| Formula | Symmetry | System | Method | Result |
|---|---|---|---|---|
| LiInSe2 | P-42c | - | r2SCAN | magnetic moment 0.00 Bohr magnetons per atom |
| LuCuTe₂ | #156 | - | HSE06 | calculated Eg 1.22 eV |
| LuHCl₂ | #194 | - | HSE06 | magnetic moment 0.00 Bohr magnetons per atom |
| MgMnF6 | R-3 | - | G₀W₀@HSE06 | minimum spin-conserving direct band gap (HSE06+G0W0) 7.53 eV; exchange splitting of the conduction band minimum from G0W0 on top of HSE06 0.48 eV; Eg (G0W0/HSE06) 7.53 eV; valence band edge spin splitting (HSE06+G0W0) 0.71 eV |
| Ti4FeSi3 | I4/mcm | - | r2SCAN | E_f -0.71 eV/atom |
| Li₂MgTiO₄ | #129 | metal: Li | r2SCAN | cathodic limit vs. Li 0.31 V; theoretical Li capacity of the first reduction plateau 71 mAh/g; anodic limit vs. Li 3.48 V; first-step Li extraction capacity 357 mAh/g |
| KLi₂CuSe₂ | #129 | - | r2SCAN | E_f -1.05 eV/atom |
| CmB6 | Pm-3m | - | r2SCAN | maximum atomic magnetic moment μ_max 6.70 μB; magnetization 0.00 T; unsigned degree of spin polarisation at EF 0.0 %; E(lowest non-FM order) − E(FM) -24 meV per magnetic atom |